trigonal IrTeBr (space group P3m1, No. 156) was studied in r²SCAN+D4, where its magnetic moment equals 0.00 Bohr magnetons per atom.
cubic CaMn<sub>3</sub>Si<sub>4</sub>O<sub>12</sub> (space group Im-3, No. 204) was studied in r²SCAN+U, where its heat of formation equals -2.66 eV/atom.
Within r2SCAN, cubic EuAl<sub>3</sub>B (space group Pm-3m, No. 221) is found to have a bulk modulus K of 65 GPa.
Within r2SCAN, monoclinic K<sub>2</sub>PbO<sub>3</sub> (space group C2/m, No. 12) is found to have a heat of formation of -1.40 eV/atom.
Within r²SCAN+rVV10, orthorhombic Cs<sub>2</sub>Ag<sub>2</sub>CrS<sub>4</sub> (space group Ibam, No. 72) is found to have a formation energy with respect to competing phases of 20 meV per atom.
Within HSE06+D3, rhombohedral Lu<sub>2</sub>Te<sub>3</sub> (space group R-3m, No. 166) is found to have a theoretical smallest valence-to-conduction band separation at the same k-point of 2.18 eV, a density ρ of 7.86 g/cc and a formation energy with respect to competing phases of 63 meV per atom. Measurements on Lu2Te3 (Fddd) find a density of 7.8 g/cm³.
Within spin-polarised G0W0 from HSE06, rhombohedral Mn<sub>3</sub>PdO<sub>8</sub> (space group R-3m, No. 166) is found to have a HSE06+G0W0 offset of the lowest empty d level above the conduction band minimum of 0.00 eV.
Ag3PO4 (space group Cmc21) was studied in LDA, where its heat of formation equals -1.21 eV/atom. In the lab, Ag3PO4 (cubic, P-43n) shows a formation enthalpy of -990 kJ/mol (298 K).